First-principles data

G₀W₀@r2SCAN, with the vacuum from r2SCAN gives the (110) surface plane of In1 La3 O6 (No. 36) an electron affinity by G0W0 of 1.55 eV and an ionisation energy by G0W0 at the most stable face of 6.23 eV. DFT-r2SCAN gives Ir1 Ni1 Tm1 (No. 74) a bulk modulus of 182 GPa. DFT-r2SCAN gives the (001) surface plane of Hf2 N1 Ti1 (No. 71) a surface energy of 2.29 J/m2. DFT-r2SCAN gives Ba1 Ge1 N2 (No. 61) an elongation of the equilibrium shape of 1.06, a flatness of the equilibrium shape of 1.14, a share of the equilibrium shape on its main form of face of 27 %, a mean surface energy of the equilibrium shape of 1.05 J/m², a formation energy of a 5 nm particle of -0.493 eV per atom and a sphericity of the equilibrium shape of 0.932. r2SCAN+rVV10 predicts that Nd1 P1 S1 (No. 62) has a density of 5.26 g/cm³ and an energy above competing phases of -72 meV/atom. DFT-PBEsol predicts that Co2 Cu1 Ge1 Sn1 (No. 51) (remark: the magnetic order is undecided) has a magnetic moment of 0.12 μB/atom. DFT-r2SCAN predicts that the (11-22) surface plane of Pb3 Te1 Zr5 (No. 193) has an adsorption energy of whole H2 in r2SCAN of -0.40 eV. DFT-r2SCAN gives Ca1 Nd63 (No. 225) a volume of 35.6 Å³/atom.